Simulation summary

[transition-state theory on rev-vdW-DF2//r2SCAN+rVV10] wurtzite-type CoO(0001) surface with a bridging OH coverage of 5.7 nm⁻² (model of the native oxide of Co), reaction O-H* + MoO2Cl2 → O-MoO2Cl* + HCl at a full inhibitor layer of acetylacetone (enol) (bound by Hacac + OH* → C5H7O2* + H2O; 2.8 per nm²), less one molecule per cell,, 1.40 nm² slab cell, gas phase at 10 Pa (remark: not checked against measurements; other bonds change too; this method nearly closes the oxide's gap; with estimated vibrations): Arrhenius activation energy for product desorption into the gas phase at 400 °C = 0.47 eV, log10 of the desorption rate constant of the gaseous product in s⁻¹ at 400 °C = 12.7